clean amorphous HfO2, reaction Mo(CO)6 → MoC6O6* (in which its C bonds to the surface's O), 1.19 nm² cell, gas at 10 Pa / transition-state theory on optB88-vdW//r2SCAN+rVV10 (remark: r2SCAN+rVV10 missed its lab check on sticking probabilities; one patch of a glass that a learned potential made) / base-10 logarithm of the unimolecular rate constant from the adsorbed state in s⁻¹ at 250 °C: 8.0